We ran r2SCAN on hexagonal titanium gallium germanide (Ti2GaGe) (P63/mmc, No. 194) and found that its E_form is -0.35 eV per atom. We ran PBEsol on tetragonal Al2CIrNi4Ru (P4mm, No. 99) (superlattice period 1 + 1) and found that its R at 589 nm is 56.58 %, its refractive index at a wavelength of 589 nm is 2.736, its optical extinction coefficient at a wavelength of 589 nm is 3.354, its refractive index at a wavelength of 193 nm is 2.137 and its optical extinction coefficient at a wavelength of 193 nm is 1.921. When orthorhombic intermetallic Cr2Ru5Rh5 (Pmma, No. 51) (superlattice period 2 + 2) is calculated with r2SCAN, the volume is 13.3 Å^3/atom. We ran HSE06 on tetragonal intermetallic Pd2Pt2NiCu3 (P4mm, No. 99) (superlattice period 1 + 1) and found that its total magnetic moment per atom is 0.20 μ_B/atom. We ran mBEEF on monoclinic intermetallic IrCo4 (C2/m, No. 12) and found that its density of electronic states g(E) within roughly 0.4 eV on either side of the Fermi level is 0.782 states/eV per atom, its spin polarisation near the Fermi level is -36.28 % and its max. atomic spin moment ms is 1.887 μB. We ran r2SCAN on Ba2SrMgSe2S2 (Pm) (1 + 1 superlattice) and found that its E_form is -2.08 eV per atom. We ran r²SCAN-L on cubic yttrium zinc nitride (Y3ZnN) (Pm-3m, No. 221) and found that its density of electronic states g(E) within roughly 0.4 eV on either side of the Fermi level is 0.786 states/eV per atom. We ran EAM (force field) on rhombohedral intermetallic TiNi2Al2 (R3m, No. 160) and found that its B0 is 88 GPa. We ran HSE06+D3 on monoclinic GeSSe (Pc, No. 7) (superlattice period 1 + 1) (remark: doubtful: two programs disagree under rev-vdW-DF2) and found that its unit-cell edge length a is 6.586 Å, its lattice parameter b is 8.367 Å and its ∠(a, c) of the conventional cell is 103.0 deg. When cubic scandium aluminum oxide (ScAlO3) (Pm-3m, No. 221) is calculated with r2SCAN, the D_calc is 4.232 g/cm3, the ⟨dNN⟩ is 1.955 Å, the unit-cell edge length a is 3.610 Å and the mean interatomic distance between scandium and its 12 nearest neighbouring atoms is 2.553 Å. Measurements on ScAlO3 (perovskite, Pnma) find a density of 4.28 g/cm³. When tetragonal intermetallic Ba4ZnCd (P4/mmm, No. 123) (superlattice period 1 + 1) is calculated with PET-OMAD-S (machine-learned potential), the E_form is -0.14 eV per atom. When AuO (C2/m) is calculated with HSE06+D3(BJ), the energy at which optical absorption first reaches 10 per micrometre is 1.353 eV, the R at 589 nm is 22.37 %, the refractive index at a wavelength of 589 nm is 2.640, the optical extinction coefficient at a wavelength of 589 nm is 0.595, the refractive index at a wavelength of 193 nm is 2.329 and the optical extinction coefficient at a wavelength of 193 nm is 1.485. When tetragonal scandium iridium tin germanide (Sc2Ir4SnGe) (P4/nmm, No. 129) (superlattice period 2 + 2) is calculated with PBEsol, the isotropic shear modulus μ (Hill approximation) is 90.23 GPa, the VRH Young's modulus is 236.8 GPa, the Poisson's ratio (Hill) is 0.312, the longitudinal wave velocity of the polycrystalline aggregate is 4.860 km/s, the transverse elastic wave velocity in the polycrystal is 2.540 km/s and the Debye characteristic temperature from elastic data is 338.7 K. We ran HSE06 on trigonal intermetallic ZrNiCuAl (P-3m1, No. 164) and found that its density of electronic states g(E) within roughly 0.4 eV on either side of the Fermi level is 0.387 states/eV per atom. We ran PBEsol on tetragonal cerium tin oxide (CeSnO4) (P4/mmm, No. 123) (superlattice period 1 + 1) and found that its effective mass of electrons is 0.27 m_e. When monoclinic intermetallic HfZrAl (C2/m, No. 12) (superlattice period 2 + 2) is calculated with PBEsol, the density of electronic states g(E) within roughly 0.4 eV on either side of the Fermi level is 0.850 states/eV per atom. We ran PBEsol on tetragonal intermetallic Co2PtPdCu2 (P-4m2, No. 115) and found that its total magnetic moment per atom is 0.74 μ_B/atom. When W2IrRh (Pmma) (1 + 1 superlattice) is calculated with PET-OMat-S (machine-learned potential), the volume is 15.1 Å^3/atom. We ran optPBE-vdW on trigonal tin zinc cadmium telluride (Sn2ZnCdTe4) (P3m1, No. 156) (superlattice period 1 + 1) and found that its volume is 37.1 Å^3/atom. When monoclinic intermetallic MoWFe6 (C2/m, No. 12) (superlattice period 2 + 2) is calculated with PBEsol, the volume is 11.9 Å^3/atom. We ran HSE06@PBE on a sheet of WSTe (two layers, turned 180°, S over W) (remark: doubtful) and found that its ionization potential is 3.30 eV. We ran PBEsol on cubic intermetallic Ti6MoFe (Pm-3, No. 200) and found that its density of electronic states g(E) within roughly 0.4 eV on either side of the Fermi level is 1.639 states/eV per atom. When hexagonal intermetallic NbRu3 (P63/mmc, No. 194) is calculated with r2SCAN, the E_form is -0.14 eV per atom. We ran HISS on tetragonal CoLaPSi (P4/nmm, No. 129) and found that its theoretical energy band gap is 0.00 eV.